Crystal; Symmetry; Case; Functional; Remark; Maximum zone-center phonon frequency (no LO-TO splitting) [cm-1]
Al2Se5; C2/m; -2% uniaxial strain along [010]; rVV10; without LO-TO splitting; 430
CdMg2Te6Zn3; No. 156; +2.4% biaxial strain in the (0001) plane; r2SCAN; without LO-TO splitting; 279
c-S2Ti; -; -0.75% biaxial strain in the (110) plane; PET-MAD-S 1.6+D3(BJ) (machine-learned potential); without LO-TO splitting; 402
AlMnOs; No. 129; -; HSE12; without LO-TO splitting; 400
Ca2Ni2Zn; No. 71; -; PBEsol; without LO-TO splitting; 222
SSeTe2Zn4; No. 8; -; r2SCAN; without LO-TO splitting; 296
Ba2O6RuSn; No. 123; -; PBEsol; without LO-TO splitting; 723
Bi2BrIS2; No. 25; -; MACE-MPA-0+D3(BJ) (machine-learned potential); "doubtful: it relaxed to a cell whose proportions differ from the given one's by over 8%; without LO-TO splitting"; 222
AgCdY2; No. 123; -; r2SCAN; without LO-TO splitting; 145
antiperovskite Mn4N; -; -; r2SCAN; without LO-TO splitting; 568
Cr3N; No. 182; -4.5% biaxial strain in the (0001) plane, other dimensions held; HSE06; without LO-TO splitting; 804
AgInS2; No. 115; -; LDA; without LO-TO splitting; 299
Y3AsS2; P-3m1; -; PBEsol; without LO-TO splitting; 283
CuGe2Sb3; No. 44; -; PET-MAD-S 1.6 (machine-learned potential); without LO-TO splitting; 218
As2B3InP2; No. 8; -; PET-OMAD-S (machine-learned potential); without LO-TO splitting; 743
CNb2Pb; No. 194; -; PBEsol; without LO-TO splitting; 645